Computed values

[DFT-r2SCAN] Ca2AlCrO5 [Ima2]: AFM ordering temperature (T_N) = 185 K, T_MFA = 395 K, paramagnetic Curie temperature θ_p = -411 K, magnon bandwidth = 70 meV, max. magnon speed = 30 km s⁻¹, minimum spin-wave velocity = 4.4 km s⁻¹
[DFT-r2SCAN] CaScZn2 [P4/mmm]: nearest-neighbour Ca–Zn distance = 3.01 angstrom, nearest-neighbour Sc–Zn distance = 3.01 angstrom